Computed values

* amorphous 1:1:4 indium-gallium-zinc oxide, O atom (bonded to 2 In and 2 Zn; 2.96 Å from the defect) at interstitial H (charge +1; as a hydroxyl; nearest metals Zn at 2.4 Å, Ga at 2.4 Å, Zn at 2.6 Å, In at 2.7 Å and Ga at 2.8 Å): LAK on r2SCAN geometries (remark: such values missed their lab check; a learned potential made the glass; includes a lasting rearrangement of the glass) NQCC C_Q for ¹⁷O 2.00 MHz
* amorphous 3:1:1 indium-gallium-zinc oxide, O atom (bonded to 2 In and 2 Zn at 1.91 to 2.20 Å), quenched, defect-free, sample ID 8: HSE06 on r2SCAN geometries (remark: such values missed their lab check; a learned potential made the glass) NQCC C_Q for ¹⁷O 2.91 MHz
* amorphous indium-gallium oxide (2:1 In:Ga), O atom (bonded to 2 In and 1 Ga; 3.67 Å from the defect) at an O vacancy (charge +2; the missing O was bonded to 4 In; nearest metals In at 2.2 Å, In at 2.3 Å, In at 2.3 Å, In at 2.5 Å and In at 3.6 Å): LAK on r2SCAN geometries (remark: such values missed their lab check; a learned potential made the glass) NQCC C_Q for ¹⁷O 3.36 MHz
* amorphous gallium-zinc oxide (2:1 Ga:Zn), O atom (bonded to 3 Ga at 1.86 to 2.21 Å), quenched, defect-free, sample ID 4: HSE06 on r2SCAN geometries (remark: such values missed their lab check; a learned potential made the glass) NQCC C_Q for ¹⁷O 6.79 MHz
* amorphous InGaZnO₄ cooled from the melt at 3 K/ps, O atom (bonded to 2 Ga and 1 Zn; 3.51 Å from the defect) at interstitial H (charge -1; as H on metal; nearest metals In at 1.8 Å, Zn at 2.5 Å, Ga at 2.9 Å, In at 3.1 Å and Ga at 3.1 Å): LAK on r2SCAN geometries (remark: such values missed their lab check; a learned potential made the glass; usually not the lowest form at this charge; includes a lasting rearrangement of the glass) NQCC C_Q for ¹⁷O 5.03 MHz
* amorphous 2:3:1 indium-gallium-zinc oxide, O atom (bonded to 4 In; 3.73 Å from the defect) at an O vacancy (charge +2; the missing O was bonded to 2 In, 1 Ga and 1 Zn; nearest metals In at 2.3 Å, In at 2.6 Å, Zn at 2.7 Å, Ga at 2.7 Å and In at 3.4 Å): LAK on r2SCAN geometries (remark: such values missed their lab check; a learned potential made the glass) NQCC C_Q for ¹⁷O -1.59 MHz
* amorphous 3:2:1 indium-gallium-zinc oxide, O atom (bonded to 2 In, 1 Ga and 1 Zn at 1.82 to 2.33 Å), quenched, defect-free, sample ID 6: HSE06 on r2SCAN geometries (remark: such values missed their lab check; a learned potential made the glass; the sign means little, as η is near 1) NQCC C_Q for ¹⁷O 2.46 MHz
* amorphous indium-gallium oxide (3:1 In:Ga), O atom (bonded to 1 In and 2 Ga at 1.83 to 2.21 Å), quenched, defect-free, sample ID 6: HSE06 on r2SCAN geometries (remark: such values missed their lab check; a learned potential made the glass) NQCC C_Q for ¹⁷O 6.14 MHz
* amorphous 1:4:1 indium-gallium-zinc oxide, O atom (bonded to 2 Ga and 1 Zn at 1.83 to 1.97 Å), quenched, defect-free, sample ID 5: DFT (r2SCAN) (remark: such values missed their lab check; a learned potential made the glass) NQCC C_Q for ¹⁷O 4.80 MHz, asymmetry parameter η of the electric field gradient tensor 0.70
* amorphous indium-gallium oxide (1:2 In:Ga), O atom (bonded to 2 In and 1 Ga at 1.83 to 2.14 Å), quenched, defect-free, sample ID 4: DFT (r2SCAN) (remark: such values missed their lab check; a learned potential made the glass) NQCC C_Q for ¹⁷O 6.60 MHz, asymmetry parameter η of the electric field gradient tensor 0.36
* amorphous indium-zinc oxide (1:5 In:Zn), O atom (bonded to 4 Zn at 1.96 to 2.19 Å), quenched, defect-free, sample ID 6: DFT (r2SCAN) (remark: such values missed their lab check; a learned potential made the glass) NQCC C_Q for ¹⁷O -2.09 MHz, asymmetry parameter η of the electric field gradient tensor 0.51
* amorphous In-Ga-Zn oxide (In:Ga:Zn = 1:2:1), O atom (bonded to 2 Ga and 1 Zn at 1.87 to 1.93 Å), defect-free, quenched sample 7: HSE06 on r2SCAN geometries (remark: such values missed their lab check; a learned potential made the glass) NQCC C_Q for ¹⁷O 4.92 MHz
* amorphous In-Zn oxide (In:Zn = 5:1), O atom (bonded to 4 In; 3.07 Å from the defect) at an O vacancy (charge +2; the missing O was bonded to 3 In; nearest metals In at 2.1 Å, In at 2.1 Å, In at 2.7 Å, Zn at 3.0 Å and In at 3.8 Å): DFT (r2SCAN) (remark: such values missed their lab check; a learned potential made the glass) NQCC C_Q for ¹⁷O -2.50 MHz, asymmetry parameter η of the electric field gradient tensor 0.83
* amorphous gallium-zinc oxide (1:2 Ga:Zn), O atom (bonded to 2 Ga and 2 Zn; 3.87 Å from the defect) at an O vacancy holding two H (charge 0; as two H on metals; the missing O was bonded to 4 Zn; nearest metals Zn at 1.6 Å, Zn at 1.8 Å, Zn at 2.3 Å, Zn at 2.6 Å and Zn at 3.4 Å): HSE06 on r2SCAN geometries (remark: such values missed their lab check; a learned potential made the glass) NQCC C_Q for ¹⁷O -3.61 MHz
* non-crystalline In₂O₃, O atom (bonded to 3 In; 3.85 Å from the defect) at an O vacancy holding one H (charge -1; as H on metal; the missing O was bonded to 3 In; nearest metals In at 1.7 Å, In at 1.9 Å, In at 2.2 Å, In at 3.3 Å and In at 3.7 Å): HSE06 on r2SCAN geometries (remark: such values missed their lab check; a learned potential made the glass; the structure isn't a minimum in HSE06; it may ionize in a larger cell; metals trap two of the electrons, and in HSE06 such forms are almost never as stable as charge +1) NQCC C_Q for ¹⁷O 5.01 MHz
* amorphous 1:3:6 indium-gallium-zinc oxide, O atom (bonded to 2 Ga and 1 Zn; 2.87 Å from the defect) at an O vacancy holding one H (charge +1; as H on metal; the missing O was bonded to 2 Ga and 2 Zn; nearest metals Zn at 1.8 Å, Ga at 1.9 Å, Ga at 2.4 Å, Zn at 2.4 Å and Ga at 3.5 Å): LAK on r2SCAN geometries (remark: such values missed their lab check; a learned potential made the glass) NQCC C_Q for ¹⁷O 5.41 MHz
* amorphous 2:1:3 indium-gallium-zinc oxide, O atom (bonded to 2 In and 1 Ga; 3.04 Å from the defect) at an O vacancy (charge +2; the missing O was bonded to 3 In and 1 Ga; nearest metals In at 2.2 Å, In at 2.3 Å, In at 2.5 Å, Ga at 2.6 Å and Ga at 3.1 Å): DFT (r2SCAN) (remark: such values missed their lab check; a learned potential made the glass) NQCC C_Q for ¹⁷O 5.01 MHz, asymmetry parameter η of the electric field gradient tensor 0.19
* amorphous indium-gallium oxide (1:5 In:Ga), O atom (bonded to 1 In and 2 Ga; 2.44 Å from the defect) at interstitial H (charge +1; as a hydroxyl; nearest metals Ga at 2.4 Å, Ga at 2.6 Å, Ga at 2.9 Å, Ga at 2.9 Å and In at 3.1 Å): LAK on r2SCAN geometries (remark: such values missed their lab check; a learned potential made the glass; includes a lasting rearrangement of the glass) NQCC C_Q for ¹⁷O 4.27 MHz
* amorphous indium-gallium oxide (1:1 In:Ga), O atom (bonded to 1 In and 2 Ga; 3.70 Å from the defect) at two interstitial H from a split H2 (charge 0; as one H on metal and a hydroxyl; the metals nearest to either H are In at 1.8 Å, Ga at 2.3 Å, In at 2.7 Å, In at 2.7 Å and In at 2.8 Å): HSE06 on r2SCAN geometries (remark: such values missed their lab check; a learned potential made the glass; the sign means little, as η is near 1) NQCC C_Q for ¹⁷O 4.64 MHz
* amorphous indium-zinc oxide (1:2 In:Zn), O atom (bonded to 2 In and 2 Zn at 2.01 to 2.23 Å), quenched, defect-free, sample ID 4: DFT (r2SCAN) (remark: such values missed their lab check; a learned potential made the glass) NQCC C_Q for ¹⁷O -2.30 MHz, asymmetry parameter η of the electric field gradient tensor 0.76
* amorphous In-Zn oxide (In:Zn = 2:1), O atom (bonded to 4 In; 2.99 Å from the defect) at an O vacancy holding one H (charge +1; as H on metal; the missing O was bonded to 4 In and 1 Zn; nearest metals Zn at 2.1 Å, In at 2.3 Å, In at 2.3 Å, In at 2.5 Å and In at 2.7 Å): LAK on r2SCAN geometries (remark: such values missed their lab check; a learned potential made the glass) NQCC C_Q for ¹⁷O 2.35 MHz
* amorphous gallium-zinc oxide (1:5 Ga:Zn), O atom (bonded to 1 Ga and 2 Zn; 3.64 Å from the defect) at interstitial H (charge -1; as H on metal; nearest metals Zn at 1.7 Å, Zn at 1.7 Å, Ga at 2.9 Å, Zn at 3.2 Å and Zn at 3.2 Å): LAK on r2SCAN geometries (remark: such values missed their lab check; a learned potential made the glass; usually not the lowest form at this charge) NQCC C_Q for ¹⁷O 4.33 MHz
* non-crystalline Ga₂O₃, O atom (bonded to 3 Ga; 2.86 Å from the defect) (the lower in coupling of 2 such) at interstitial H (charge +1; as a hydroxyl; nearest metals Ga at 2.3 Å, Ga at 2.4 Å, Ga at 2.4 Å, Ga at 2.5 Å and Ga at 2.9 Å): LAK on r2SCAN geometries (remark: such values missed their lab check; a learned potential made the glass) NQCC C_Q for ¹⁷O 4.84 MHz
* amorphous In-Zn oxide (In:Zn = 1:3), O atom (bonded to 2 In and 2 Zn; 3.86 Å from the defect) at an O vacancy (charge +2; the missing O was bonded to 1 In and 3 Zn; nearest metals Zn at 2.1 Å, Zn at 2.1 Å, In at 2.5 Å, Zn at 2.8 Å and In at 3.3 Å): LAK on r2SCAN geometries (remark: such values missed their lab check; a learned potential made the glass) NQCC C_Q for ¹⁷O 0.88 MHz